Computed values

[PBEsol + Boltzmann transport] O/Al₃Lu(111) (L1_2, 1 adatom/cell), periodic surface cell of 120 Å² (remark: the same calculation in r2SCAN missed its lab check on pure metals): non-specularity 1 − p of electron scattering (0 if specular) = 0.712, one surface's contribution to (ρ − ρ0)d in a thick film = 15.10 μΩ cm nm, diffuse scattering cross-section per defect, σ_diff = 10.7 Å², Δ(ρt) relative to the clean surface, per defect per nm² = 2.27 μΩ cm nm